Computed values

## unpassivated InP(110) surface, reaction AlMe3 → AlMe2* + Me* (dissociative adsorption), 1.47 nm² cell
r²SCAN+rVV10 results
Bader atomic charge Q(In) of the reacting atom in the transition-state structure: 1.02 e
Bader atomic charge Q(P) of the reacting atom in the transition-state structure: -1.37 e
Bader atomic charge Q(Al) of the reacting atom in the transition-state structure: 2.31 e
Bader atomic charge Q(C) of the reacting atom in the transition-state structure: -0.46 e